N substituting for O near the a-Al$_2$O$_3$/a-InGaZnO$_4$ interface, 5.2 Å into the amorphous Al2O3 from interface 2, at a site bonded to 3 Al by HSE06 hybrid DFT (remark: one site in one model; this method missed its lab check) → 14N isotropic hyperfine interaction at the main spin-bearing atom, charge state 0 17.3 MHz
an O vacancy with added N near the interface of amorphous La2O3 on amorphous SiO2, 1.8 Å into the amorphous La2O3 from interface 1 by HSE06 hybrid DFT (remark: one site in one model; the passivant doesn't stay bonded at the defect; this method missed its lab check) → 14N isotropic hyperfine interaction at the main spin-bearing atom, charge state +3 19.0 MHz
V_O complex with 2 N replacing 2 neighboring O, near the a-SiO$_2$/a-InGaZnO$_4$ interface, 3.3 Å into the amorphous InGaZnO4 from interface 1 by HSE06 hybrid DFT (remark: one site in one model; this method missed its lab check) → 14N isotropic hyperfine interaction at the main spin-bearing atom, charge state +3 33.4 MHz
N substituting for O near the a-Al$_2$O$_3$/a-InGa$_3$Zn$_2$O$_8$ interface, 1.2 Å into the amorphous Al2O3 from interface 1, at a site bonded to 2 Al + 1 Ga by HSE06 hybrid DFT (remark: one site in one model; this method missed its lab check) → 14N isotropic hyperfine interaction at the main spin-bearing atom, charge state 0 25.5 MHz
V_Al near the interface of coherently strained Al$_{0.25}$Ga$_{0.75}$N on GaN(0001), 6.1 Å into the Al0.25Ga0.75N from interface 2, the N face, (000-1), of GaN against Al0.25Ga0.75N, at a site bonded to 4 N by HSE06 hybrid DFT (remark: one site in one model; this method missed its lab check) → 14N isotropic hyperfine interaction at the main spin-bearing atom, charge state 0 12.8 MHz
an N dangling bond (backed by two Al and one Ga) with added F near the interface of Si3N4 on the polar faces of Al0.25Ga0.75N, 1.0 Å into the Al0.25Ga0.75N from interface 2, the N face, (000-1), of Al0.25Ga0.75N against Si3N4 by HSE06 hybrid DFT (remark: one site in one model; the passivant doesn't stay bonded at the defect; the defect moves or rebonds away from this site; its depth differs with its charge; this method missed its lab check) → 14N isotropic hyperfine interaction at the main spin-bearing atom, charge state -1 25.9 MHz
V_O + N near the interface of a-HfO$_2$ on a-InGa$_3$Zn$_2$O$_8$, 1.4 Å into the amorphous InGa3Zn2O8 from interface 1 by HSE06 hybrid DFT (remark: one site in one model; this method missed its lab check) → 14N isotropic hyperfine interaction at the main spin-bearing atom, charge state 0 25.4 MHz
N-on-O substitution close to the Al$_2$SiO$_5$/GaN(0001) heterointerface, 0.8 Å into the amorphous Al2SiO5 from interface 1, the Ga face, (0001), of GaN against Al2SiO5, at a site bonded to 2 Al + 1 Ga by HSE06 hybrid DFT (remark: one site in one model; this method missed its lab check) → 14N isotropic hyperfine interaction at the main spin-bearing atom, charge state +2 43.6 MHz
Ga vacancy-3H complex in the near-interface region of Al$_2$O$_3$ on GaN(0001), 0.8 Å into the GaN from interface 1, the Ga face, (0001), of GaN against Al2O3 by HSE06 hybrid DFT (remark: one site in one model; this method missed its lab check) → 14N isotropic hyperfine interaction at the main spin-bearing atom, charge state +1 31.6 MHz
Ga replacing Si near the interface of Si$_3$N$_4$ on the polar GaN surfaces, 0.8 Å into the amorphous Si3N4 from interface 2, the N face, (000-1), of GaN against Si3N4, at a site bonded to 4 N by HSE06 hybrid DFT (remark: one site in one model; this method missed its lab check) → 14N isotropic hyperfine interaction at the main spin-bearing atom, charge state 0 35.7 MHz